First-principles data

- orthorhombic ZrSc2Pt3In3 intermetallic [Amm2]: DFT (PBEsol) heat of formation -0.91 eV atom⁻¹
- cubic AgZn5 intermetallic [F-43m]: DFT (r2SCAN) heat of formation 0.04 eV atom⁻¹